First-principles data

ZnF2 (110) with one ZnF2 unit added, reaction Zn* + 2 F* + CH4(g) → ZnF(CH3)(g) + HF(g) at the added Zn atom (originally bonded to 5 F), 1.65 nm² cell; HSE06-D3(BJ)//r2SCAN+rVV10 (remark: r2SCAN+rVV10 missed its lab check on which materials etch); overall reaction energy per atom removed: 2.71 eV
gas-phase ligand exchange between Al(C2H5)3 and Al(CH3)3 to form Al(C2H5)2(CH3) and Al(C2H5)(CH3)2; r2SCAN-D4//ωB97X-D3(BJ) (remark: not checked against measurements); reaction enthalpy at 298 K: -0.4 kJ/mol
(2×2)-O_hcp/Ru(0001) at θ_O = 0.25, C atom (bonded to 3 H and Si; C-Si 1.86 Å; one of 2 alike) of intact adsorbed SiMe3(NMe2), coverage 0.99 per nm²; PBEsol ΔSCF on r2SCAN+rVV10 geometries (remark: its lab check passed, but had no case like this; the hole is probably overscreened in this small cell); core-level C 1s binding energy (from the Fermi level, calibrated to one measured line): 284.31 eV
the reaction PF2* → PF* + F* on Si-terminated Mo3Si(110); harmonic transition-state theory on r2SCAN+rVV10//rev-vdW-DF2 (remark: the same calculation in rev-vdW-DF2 missed its lab check on barriers); log10 of the forward rate constant in s⁻¹ (200 °C): 8.9; log10 of the forward rate constant in s⁻¹ (300 °C): 9.5; log10 of the forward rate constant in s⁻¹ (400 °C): 10.0; log10 of the backward rate constant in s⁻¹ (300 °C, per site at unit coverages): 3.9
NH2⁻ formation from gaseous La(NH2)2 by electron-induced ion-pair dissociation, leaving La(NH2)⁺; PBE0-D3(BJ)//ωB97X-D3(BJ) (remark: not checked against measurements); thermochemical threshold energy at 0 K: 8.50 eV
the reaction Al(N(CH3)2)2(Cp)* → Al(N(CH3)2)2* + (Cp)* on Al/Ir-terminated IrAl(110); optB88-vdW//rev-vdW-DF2 (remark: this method puts whole depositions too far uphill); reaction energy (each species adsorbed separately): -0.58 eV
Be-doped rock-salt MgO (8 Be replacing Mg in 16 formula units), lowest arrangement found, stress-free, space group P1; r2SCAN+rVV10 (remark: not checked against measurements; the rock-salt cell is probably only metastable; the rock-salt cell is far from its ideal form); mean bond length of Be: 1.608 Å; shortest bond of Be: 1.470 Å; effective coordination number of Be: 3.4; largest displacement of Be from its ideal site: 1.23 Å; mean bond length of Mg: 2.050 Å; shortest bond of Mg: 1.930 Å
low-density amorphous structure of InGaZnO4 at 5.24 grams per cubic centimetre, In atom (with a share of the trapped electrons; neighbours O at 2.06, 2.14 and 2.17 Å; nearest metal In at 2.84 Å; 1.57 Å from the defect) at an O vacancy holding one H (charge -1; as H on metal; the missing O was bonded to 2 In and 1 Zn; nearest metals In at 1.6 Å, In at 1.8 Å, Zn at 2.2 Å, Zn at 2.6 Å and In at 3.4 Å); r2SCAN (remark: a learned potential made the glass; metals trap two of the electrons, and in HSE06 such forms are almost never as stable as charge +1); gain of s electrons in the atom's sphere (relative to the same atom without the defect): 0.14
methylated silica glass (SiCOH) with three Si atoms for every two methyl groups (simulation cell Si27C18O45H54), one He atom, at one cell's bottleneck, centred 2.15 Å from the nearest atom of the undisturbed glass, closest contact He to H 2.47 Å; r2SCAN+rVV10 (remark: the glass is a bond-switching model; the gas only turns or shifts at the saddle; a lower path may be missing); length of the hop over the barrier: 0.1 Å; largest net move of an atom of the glass in the hop over the barrier: 1.8 Å; barrier of that single hop from its shallower side (at coarser settings): 0.06 eV; barrier of that single hop from its deeper side (at coarser settings): 0.06 eV
clean Ni(100) surface, removal of one surface atom as Ni(g), 0.96 nm² cell; r2SCAN+rVV10 (remark: not checked against measurements; an upper bound); removal energy (at the easiest site found, with any ligands taken from the surface): 5.40 eV
polar Pca2₁ phase of HfO2 with 6.25 cat.% Sc and compensating vacancies on 1.56% of O sites, (001) film at +2% biaxial strain, one quasi-random Hf30Sc2O63 cell, single domain, axis 1 the long one and 3 along the polarization as counted from fluorite; LDA (remark: not checked against measurements); piezoelectric constant d33,f of a clamped film (along its normal): -5.15 pm/V
amorphous Al2O3, reaction Al-O + CH3OH → Al-OCH3 + H-O of one molecule with one Al-O bond, at one 2.08 Å bond picked for a low transition state, with the attacked Al bonded to 5 O, and the leaving O to 3 Al at angles of 88° and 125° to the bond; r2SCAN+rVV10 (remark: a learned potential made the glass; the attacked bond doesn't fully break); theoretical gap of the cell at Γ (in the product): 4.37 eV
reaction Mo((CH3)3CN)* → Mo* + (CH3)3CN* on Mo(110) precovered with 10.7 O per nm², 1.12 nm² cell; harmonic transition-state theory on optB88-vdW//rev-vdW-DF2 (remark: the same calculation in rev-vdW-DF2 missed its lab check on clean surfaces' barriers; the layer has a lower arrangement that the search missed; the layer rearranges into a higher form than its reference, and a lower one may exist; no saddle, and the path may rise further); log10 of the backward rate constant in s⁻¹ (300 °C, per site at unit coverages): 5.4
In-doped wurtzite Ga0.75Sc0.25N with In on 16.7% of cation sites, stress-free, one quasi-random Ga28Sc12In8N48 cell, lowest unconstrained path found for polarization reversal in 48 formula units; r2SCAN+rVV10 (remark: not checked against measurements); switching barrier: 91.7 meV per formula unit
H-terminated Si(100)-(2×1) (one H per dimer atom), band of the antisymmetric C-H stretch of CH2 bonded to C and N (one mode per cell) at the reacting site after the step Si-H* + Hf(NEtMe)4 → Si-Hf(NEtMe)3* + HNEtMe, 1.2 nm² cell; rev-vdW-DF2 (remark: the product may have lower forms); mean length of the stretching bonds: 1.113 Å
methylated amorphous SiO2 (a model of SiOCH), with 2.8 Si-CH3 and 1.4 OH per nm², (1-ethyl-1,4-cyclohexadiene)(ethylbenzene)ruthenium adsorbed, 1.45 nm² cell; transition-state theory on optB88-vdW//r2SCAN+rVV10 (remark: not checked against measurements; one patch of a glass that a learned potential made; the slab may have a lower form); Arrhenius activation energy of molecular desorption (250 °C): 1.01 eV; log10 of the rate constant of molecular desorption in s⁻¹ (150 °C): 6.4; log10 of the rate constant of molecular desorption in s⁻¹ (250 °C): 8.7; log10 of the rate constant of molecular desorption in s⁻¹ (350 °C): 10.2; log10 of the rate constant of molecular desorption in s⁻¹ (450 °C): 11.3